Crystal	Symmetry	System	Method	Remark	Result
tetragonal AgAuIn2Sn2	P-4m2, #115	-	MACE-MPA-0 (machine-learned potential)	-	energy of mixing from AgInSn and AuInSn in the F-43m structure 1.979 meV/atom
tetragonal CaTiIr2Ge	I-4m2, #119	(100) slab, 6.0 Å film	mBEEF	doubtful: it includes the strain energy of another functional's geometry	surface energy 1.46 J/m2
Cd4ZnS5	I-4	As substituting for S (next to 4 Cd), 1 in 15	optPBE-vdW	-	calculated widest gap near the Fermi level 0.667 eV; calculated gap between filled and empty levels 0.000 eV
orthorhombic Ca2MgNi2O6	Amm2, #38	-	r²SCAN	-	density of states within about 0.4 eV of the Fermi level 0.237 states/eV per atom; spin polarisation near the Fermi level 52.23 %; largest spin moment on one atom 0.916 μB
tetragonal Pt8In	I4/mmm, #139	-	r²SCAN	-	volume 15.7 Å³/atom
monoclinic Zr3FeCu	C2/m, #12	-	MS-B86bl	doubtful: it includes the strain energy of another functional's geometry	energy of formation -0.09 eV/atom
triclinic In2Ga5Sb7	P1, #1	Al incorporated on the In sublattice (Al_In), 1 in 4	GGA-PBEsol	-	lattice constant a 6.204 Å; lattice constant b 7.596 Å; lattice constant c 9.801 Å; mean distance from the doped site to its 4 nearest neighbours 2.681 Å; change in volume per atom -1.307 %
Au2Ag	I4/mmm	-	mBEEF	-	density of states within about 0.4 eV of the Fermi level 0.267 states/eV per atom